First-principles data

We ran r2SCAN on an As$_{Fe}$ center in alpha′-FeCo (1 in every 16 substituted) and found that its a-axis lattice constant is 2.843 Å, its mean dopant-site bond length (CN = 8) is 2.481 Å and its change in average atomic volume is 0.535 %.